zirconium hafnium oxide ZrHf2O6 (#21)
functional: DFT (PBE)
mean electron mass: 0.58 m_e